With r2SCAN+D3(BJ), we obtain for tetragonal ordered Sr0.25Ca0.75S (P4/mmm, No. 123) (-1.5% [110] uniaxial strain) (remark: without LO-TO splitting) a highest-frequency Γ mode without LO–TO splitting of 294 cm^-1.